DFT results

formula, symmetry, case, method, result
LuAlN2, P4/mmm, on the lattice of ScAlN2, PBEsol, bulk modulus 328 GPa
BaPtP, "P2₁3, cubic", -1.5% uniaxial strain along [111], PBEsol, volume 23.0 Å³ per atom
HfZrS₂Se₂, -, nanosheet, HSE06@PBE, ionization potential 6.31 eV
GaAlNP, "P3m1, trigonal", -2% biaxial strain in the (0001) plane, PET-OMAD-S+D3(BJ) (machine-learned potential), strain energy Es 8.589 meV per atom; mean in-plane stress σ∥ (positive = tensile) -4.961 GPa